Computed values

With PBEsol on r2SCAN+rVV10 geometries, we obtain for a substrate-free (100) film of beta-Ga2O3 (C2/m) made up of 6 cationic layers (indexed on a 12.2 × 3.0 × 5.8 Å cell, 2×1 cell, bare, doped with 1 Sc for Ga per 35 Å² cell, dopants in the second cation layer) (remark: the same calculation in r2SCAN+rVV10 missed its lab check) a segregation energy from the film center, negative if favorable of -0.058 eV per Sc. Calculations on a free-standing 6-cation-layer (0001) slab of hexagonal P-3m1 La2O3 (indexed on a 3.9 × 3.9 × 6.1 Å cell, 2×2 cell, bare, doped with 1 Sc for La per 53 Å² cell, dopants in the outermost cation layer) with r2SCAN on r2SCAN+rVV10 geometries (remark: the same calculation in r2SCAN+rVV10 missed its lab check; includes a lasting rearrangement of the host) yield a segregation energy from the film center, negative if favorable of 0.114 eV per Sc.